First-principles data

1. Sc19Zr8N26 [Fm-3m, #225]: r2SCAN meta-GGA ΔH_f -2.11 eV/atom
2. Ba7PbBe4Ti7O26 [Cm, #8]: at 0 K, r²SCAN largest component of the clamped Pockels tensor 25.35 pm/V, clamped (n³r)_max 269.9 pm/V, maximum clamped EO figure of merit n³r/ε_r (ε_r in the field direction) 9.38 pm/V
3. MgGe4Te5 [R-3m, #166]: r²SCAN+rVV10 ΔH_f -0.20 eV/atom
4. GaGeSe [P-3m1, #164]: r²SCAN+D4 volume per atom 24.1 Å³/atom
5. Re2B [P6_3/mmc, #194]: r2SCAN meta-GGA shear modulus 199 GPa, tensile modulus 508 GPa
6. BiCu3S4 [Pmn2_1, #31]: r2SCAN meta-GGA ΔH_f -0.29 eV/atom
7. BaSrScGaO5 [Cc, #9]: DD-RSH-CAM with spin-orbit coupling computed E_g^dir − E_g (DD-RSH-CAM) 0.00 eV
8. ZnGa3 [P4_2/mnm, #136]: r2SCAN meta-GGA density 5.95 g/cm^3, cohesive energy of the solid 2.30 eV/atom, D(E_F) 0.318 per eV per atom